Calculated properties

r2SCAN meta-GGA run on wurtzite Al0.67Sc0.33N with P on 2.08% of the anion sites, stress-free, one quasi-random Al32Sc16PN47 cell, single domain (remark: the same calculation in r2SCAN+rVV10 missed its lab check) finished: piezoelectric charge coefficient (d33) = 18.7 pm/V, piezoelectric charge coefficient (d31) = -6.7 pm/V, piezoelectric charge coefficient (d15) = -2.2 pm/V, d33,f of a substrate-clamped film along the c axis = 10.91 pm/V
DFT (PBEsol) run on wurtzite GaN with Ti on 12.5% of the cation sites and compensating vacancies on 4.17% of the cation sites, stress-free, one quasi-random Ga40Ti6N48 cell, single domain (remark: the same calculation in r2SCAN+rVV10 missed its lab check) finished: piezoelectric charge coefficient (d33) = 4.3 pm/V, piezoelectric charge coefficient (d31) = -1.8 pm/V, piezoelectric charge coefficient (d15) = -3.0 pm/V, d33,f of a substrate-clamped film along the c axis = 3.14 pm/V
HSE06 hybrid DFT run on polar orthorhombic (Pca21) ZrO2 with Bi on 12.5% of the cation sites and compensating vacancies on 3.12% of the O sites, stress-free, one quasi-random Zr28Bi4O62 cell, single domain, axis 1 the long one and 3 along the polarization as counted from fluorite (remark: not checked against measurements; uncertain, as one strain is very soft) finished: piezoelectric charge coefficient (d33) = -2.3 pm/V, piezoelectric charge coefficient (d31) = -7.3 pm/V, piezoelectric charge coefficient (d32) = -2.8 pm/V, piezoelectric charge coefficient (d15) = -10.4 pm/V, piezoelectric charge coefficient (d24) = 7.6 pm/V
DFT-LDA run on wurtzite AlN with Li on 2.08% of the cation sites and Si on 4.17% of the cation sites, stress-free, one quasi-random Al45Si2LiN48 cell, single domain (remark: the same calculation in r2SCAN+rVV10 missed its lab check) finished: piezoelectric charge coefficient (d33) = 6.2 pm/V, piezoelectric charge coefficient (d31) = -2.5 pm/V, piezoelectric charge coefficient (d15) = -3.2 pm/V, d33,f of a substrate-clamped film along the c axis = 4.62 pm/V